Simulation summary

Q: What does r²SCAN give for Cu8P (I4/mmm)?
A: The bulk modulus is 158 GPa.

Q: What does r²SCAN give for Tb4Rh7Sb6 (Im-3m)?
A: The Vzz(Sb) is 9.86 ×10²¹ V/m², the ηQ(Sb) is 0.00, the magnitude of the Sb quadrupole coupling constant is 129 MHz and the max. NQR freq. (Sb) is 38.8 MHz.

Q: What does r²SCAN give for F6 O9 Si2 Ti1 Y4 (Cmcm)?
A: The Y 4d PDOS per atom integrated over occupied states is 1.0, the band center ε_4d − E_VBM of occupied Y states is -3.50 eV, the Ti 3d PDOS per atom integrated over occupied states is 1.9, the band center ε_3d − E_VBM of occupied Ti states is -3.39 eV, the Si 3p PDOS per atom integrated over occupied states is 0.9 and the band center ε_3p − E_VBM of occupied Si states is -3.83 eV.

Q: What does r2SCAN+SOC give for Fe2 Ir1 Mn1 (P4/mmm)?
A: The MAE/V is 11.6 MJ/m³, the MAE is 1.2 meV per magnetic atom, the magnetocrystalline anisotropy field μ₀H_A is 70 T, the hardness parameter κ is 9.16, the theoretical limit of the magnetic energy product (BH)_max is 34 kJ/m³ and the magnetization due to electron spin is 0.42 T.